Simulation summary

* NH₃-assisted hydrolysis of the Si–Ge bond in the SiGe cluster model SiH(GeH₃)(OH)-GeH₃ in aqueous solution, 3 additional explicit water molecules, 1 M etchant, associative mechanism: LC-ωPBE-D3(BJ)/SMD//B3LYP-D4 (remark: this method missed its lab check; in ωB97M-V/SMD it lies below a neighboring minimum, so is no barrier from that side) Gibbs free energy change ΔG on going from the separated reactants to the second TS (Si–Ge scission) at 25 °C 54.8 kJ/mol
* cleavage of the Si–Br bond in Si(SiH₃)₃–Br (a cluster model of halogen-etched silicon) by NH₃ in aqueous solution, 3 additional explicit water molecules, 1 M etchant, associative mechanism: ωB97M-V/SMD//B3LYP-D4 (remark: this method missed its lab check; no saddle was found, so a constrained structure stands in for it) Gibbs free energy change ΔG on going from the separated reactants to the second TS (Si–Br scission) at 25 °C 21.8 kJ/mol
* aqueous oxidation of the Si-Si bond of Si(OH)3-SiH2CH3 (a cluster model of carbon-doped silicon) by peracetic acid, microsolvated by 3 additional H2O, c(etchant) = 1 mol/L, oxidation in multiple steps: PBE0-D3(BJ)/SMD//B3LYP-D4 (remark: this method missed its lab check; in ωB97M-V/SMD it lies below a neighboring minimum, so is no barrier from that side) Gibbs free energy of the second transition state (H transfer) relative to the separated reactants at 25 °C 52.6 kJ/mol
* two-HF pathway for Si–N cleavage in the Si(CH₃)₃-NHSiH₃ model of SiCN in aqueous solution, 3 more waters included explicitly, 1 mol dm⁻³ etchant with its components already associated, proceeds associatively: PBE0-D3(BJ)/SMD//B3LYP-D4 (remark: this method missed its lab check; in ωB97M-V/SMD it lies below a neighboring minimum, so is no barrier from that side) Gibbs free energy change ΔG on going from the separated reactants to the second TS (Si–N scission) at 25 °C 24.7 kJ/mol
* Si–C bond oxidation by H₂SO₅ in aqueous solution for the Si(OSiH₃)(OH)₂-CH₃ cluster model of low-k organosilicate glass, stepwise oxidation by 1 molar preassociated etchant with 3 added explicit waters: ωB97M-V/SMD//B3LYP-D4 (remark: this method missed its lab check; probably too high, as this functional overestimates saddles with a long O-O bond) Gibbs energy of the second transition state relative to the separated reactants (C-O forms, Si-C breaks, O-O breaks and 2 H transfers, 25 °C) 156.9 kJ/mol
* oxidation by aqueous HO₂⁻ of the Si–H bond in silicon modeled as a Si(SiH₃)₃–H cluster, 1 further explicit water, etchant at 1 mol/L, multistep oxidation: ωB97M-V/SMD//B3LYP-D4 (remark: this method missed its lab check; probably too high, as this functional overestimates saddles with a long O-O bond; with so few waters the separated reactants lie too high, so the etchant seems too reactive) G_rel of TS2 (H–O formation, Si–H and O–O scission, 25 °C, zero at isolated reactants) 85.7 kJ/mol
* HCl attack on the Hf-O bond of the cluster Hf(OH)₃-OTi(OH)₃ representing doped or mixed HfO₂, aqueous phase, 3 additional explicit water molecules, 1 M preassociated etchant, incoming ligand binds to the metal first: ωB97M-V/C-PCM//B3LYP-D4 (remark: this method missed its lab check; includes the metal's uptake of water; the metal may hold too few waters; forms with a further bridge, which can be much lower, were left out) ΔG‡ of TS2 (2 H transfers) measured from the separated reactants at 25 °C -57.2 kJ/mol, Gibbs energy of the 2nd intermediate with respect to the infinitely separated reactants at 25 °C (bond retained, new group other than water coordinated to the metal) -71.6 kJ/mol, Gibbs free energy of TS3 (Hf-O bond cleavage) relative to the separated reactants at 25 °C -57.5 kJ/mol
* Ge–O bond cleavage in Ge(SiH₃)₃-OH (a cluster model of SiGe) by F⁻ in aqueous solution, 3 additional explicit water molecules, 1 M etchant, associative mechanism: ωB97M-V/SMD//B3LYP-D4 (remark: this method missed its lab check; in ωB97M-V/SMD it lies below a neighboring minimum, so is no barrier from that side) Gibbs free energy of the second transition state (H transfer) relative to the separated reactants at 25 °C 67.1 kJ/mol, Gibbs energy of the third activated complex (breaking of the Ge-O bond and transfer of H) minus that of the separated reactants at 25 °C 78.6 kJ/mol
* Al-O bond breaking by HCl(aq) in Al₂O₃ modeled as an Al(OH)₂(H₂O)-OAl(OH)₂(H₂O) cluster, 3 additional explicit water molecules, 1 M preassociated etchant, incoming ligand binds to the metal first: ωB97M-V/SMD//B3LYP-D4 (remark: this method missed its lab check; the vibrations don't confirm a saddle; includes the metal's uptake of water; the metal may hold too few waters; forms with a further bridge, which can be much lower, were left out) Gibbs free energy change ΔG on going from the separated reactants to the second TS (Al–O scission) at 25 °C -5.4 kJ/mol
* OH⁻ attack on a Si(OH)₃-Ge(GeH₃)₃ cluster representing SiGe with Si–Ge bond rupture in aqueous medium, 3 additional explicit water molecules, 1 M etchant, associative mechanism: r2SCAN-D4/SMD//B3LYP-D4 (remark: this method missed its lab check; in ωB97M-V/SMD it lies below a neighboring minimum, so is no barrier from that side) Gibbs free energy change ΔG on going from the separated reactants to the second TS (Si–Ge scission) at 25 °C -5.1 kJ/mol
* OH⁻ attack on a Ge(SiH₃)₂F-SiH₃ cluster representing SiGe with Ge–Si bond rupture in aqueous medium, 3 additional explicit water molecules, 1 M etchant, associative mechanism: ωB97M-V/C-PCM//B3LYP-D4 (remark: this method missed its lab check; no saddle was found, so a constrained structure stands in for it) Gibbs free energy change ΔG on going from the separated reactants to the second TS (Ge–Si scission) at 25 °C 80.2 kJ/mol